Simulation summary

Mo₃WS₄Se₄ (Pm) by HSE06+D3 → average bond length from W to its 6 closest atoms 2.448 Å, average bond length from Mo to its 6 closest atoms 2.445 Å
W₂VSe₆ (Cm) by r²SCAN+D3(BJ) → average bond length from W to its 6 closest atoms 2.526 Å
WMoSe2Te2 (C2/m) by r²SCAN+D3(BJ) → average bond length from W to its 6 closest atoms 2.626 Å
Sn₂ReWS₆Se₂ (Cm) by r²SCAN+D3(BJ) → average bond length from W to its 6 closest atoms 2.454 Å, average bond length from Re to its 6 closest atoms 2.435 Å